Simulation summary

With r²SCAN+rVV10, we obtain for Sc3GeSe2(001) (No. 71) a vacuum work function of 2.99 eV. With r²SCAN, we obtain for Zr6FeTe2(10-10) (No. 189) a vacuum work function of 3.52 eV. Calculations on Zr2TiRh3(110) (No. 71) with r²SCAN yield a vacuum work function of 3.95 eV. With RPBE, we obtain for BiGa3Te2(110) (No. 139) a vacuum work function of 4.38 eV. Calculations on CoNi7Si8(1-11) (No. 2) (spin-restricted) with r²SCAN yield a vacuum work function of 4.74 eV. Calculations on Rh4Al13(11-2) (No. 12) with r²SCAN yield a vacuum work function of 4.45 eV. Calculations on hR6-CaSi2(10-17) with r²SCAN+rVV10 yield a vacuum work function of 3.76 eV. With r²SCAN, we obtain for the (110) surface of BaAgTe2 (P4/nmm) a vacuum work function of 2.92 eV. With r²SCAN, we obtain for the (001) surface of ZrGe2 (Cmcm) a vacuum work function of 4.25 eV. Calculations on the (130) surface of Hf3InN (Cmcm) with GGA-PBEsol yield a vacuum work function of 3.95 eV. Calculations on La3Al4Si6(10-12) (No. 164) with r²SCAN yield a vacuum work function of 3.56 eV. Calculations on Re2FeGe(112) (No. 119) with r²SCAN yield a vacuum work function of 4.69 eV. Calculations on the (105) surface of YAl2 (I41/amd) with r²SCAN yield a vacuum work function of 4.15 eV. With r²SCAN, we obtain for Zr5RuSb3(0001) (No. 193) a vacuum work function of 3.39 eV. With r²SCAN, we obtain for Co5SiB2(001) (No. 140) a vacuum work function of 4.81 eV. With r²SCAN, we obtain for the (105) surface of Fe4Ni3 (I4/mmm) a vacuum work function of 4.64 eV. Calculations on the (114) surface of CuAu (Imma) with r²SCAN yield a vacuum work function of 4.76 eV. With r²SCAN, we obtain for the (0001) surface of Zr3Tc2Tl (P-3m1) a vacuum work function of 4.02 eV. Calculations on the (321) surface of Cs2Au3Bi5 (Ibam) with r²SCAN+rVV10 yield a vacuum work function of 3.55 eV. Calculations on the (21-30) surface of In2Bi (P63/mmc) with GGA-PBEsol yield a vacuum work function of 4.00 eV. Calculations on CaBe2Ge2-type LaPt2Ge2(111) with r²SCAN+rVV10 yield a vacuum work function of 3.98 eV. Calculations on the (11-20) surface of WMoC2 (P-6m2) with r²SCAN yield a vacuum work function of 4.48 eV. Calculations on SrMnSi2(130) (No. 63) with r²SCAN yield a vacuum work function of 3.17 eV. Calculations on the (116) surface of CaNi2P2 (I4/mmm) (no spin) with r²SCAN yield a vacuum work function of 3.60 eV. With r²SCAN+rVV10, we obtain for Pb3Te4(11-23) (No. 166) a vacuum work function of 4.69 eV. Calculations on ZrCrSi(013) (No. 62) with r²SCAN yield a vacuum work function of 4.02 eV. With r²SCAN, we obtain for Li2Mg2Ag5(010) (No. 2) a vacuum work function of 3.23 eV. Calculations on CuPSe(100) (No. 62) with GGA-PBEsol yield a vacuum work function of 4.57 eV. Calculations on LiCu2S2(10-11) (No. 164) with r²SCAN yield a vacuum work function of 5.31 eV. With r²SCAN+rVV10, we obtain for BaCuSb2(102) (No. 129) a vacuum work function of 3.91 eV. With r²SCAN, we obtain for CeRh3B2(11-21) (No. 191) a vacuum work function of 3.86 eV. With r²SCAN, we obtain for the (11-22) surface of Zr5Pt3 (P63/mcm) a vacuum work function of 3.73 eV.